| formula | system | method | remark | bulk energy of the parent phase with respect to monoclinic P21/c bulk [meV per cation] |
|---|---|---|---|---|
| a free-standing (111) film of 5 cation layers cut from cubic (Fm-3m) HfO2 | with 1 HF taken up on each face per 44 Å² cell | LDA on r²SCAN+rVV10 geometries | not checked against measurements | 166.0 |
| freestanding Hf₀.₅Zr₀.₅O₂ membrane with (101) faces and 8 cation layers, derived from the polar oIII polymorph (Pca2_1) | polar axis c, Hf and Zr in alternate planes, with 1 × (3 O replaced by 2 N) on each face per 37 Å² cell, faces named by its polarization as cut | r²SCAN on r²SCAN+rVV10 geometries | not checked against measurements | 54.6 |